First-principles data

formula  case  method  remark  result
gaseous silicon tetrachloride (SiCl4)  Cl atom (bonded to Si; one of 4 alike), free molecule  RPBE ΔSCF on r2SCAN+rVV10 geometries  -  vacuum-referenced Cl 2p3/2 core-level binding energy calibrated against one experimental peak 206.60 eV; Cl 2p3/2 core-electron binding energy shift (ΔCEBE) relative to Cl bound to H in an isolated HCl molecule -0.79 eV
hydroxylated wurtzite ZnO(0001), with 5.6 bridging OH per nm²  Cl atom (bonded to Mo, and to Zn of the surface; Cl-Mo 2.48 Å, Cl-surface Zn 2.42 Å) of intact adsorbed MoO2Cl2, coverage 0.92 per nm²  PBEsol ΔSCF on r2SCAN+rVV10 geometries  its lab check passed, but had no case like this; the slab has an unscreened polarization field; partly dissociated, with a bond stretched by over 18%; the slab's own field lowers the top's lines by roughly 0.2 eV against the substrate's; a bond of the surface opens  binding energy Eb of the chlorine 2p3/2 level with respect to the vacuum level of the surface without adsorbates (calibrated to one measured line) 202.45 eV